compound, system, functional, remark, "core-level N 1s binding energy (from the vacuum level of the adsorbate-free surface, calibrated to one measured line) [eV]", core-level N 1s binding-energy shift (relative to the substrate's own line) [eV]
clean β-Si3N4(0001) surface, "surface N atom (bonded to 3 Si; 0.4 Å below the adsorbate-free surface's top heavy atom; N-Si 1.72 to 1.87 Å) beside reacted MoF6 (split into F3Mo (on N) and 3 × F (on Si)), coverage 0.67 per nm²", HSE06 ΔSCF on r2SCAN+rVV10 geometries, "its lab check passed, but had no case like this; the surface is metastable, as it has a lower form; other products may be lower", 402.61, -0.05